Computed values

Ca2SbI [R-3m], gap: own, wavelength: 589, thickness: 500 by r2SCAN+rVV10 → birefringence at a wavelength of 589 nm 0.212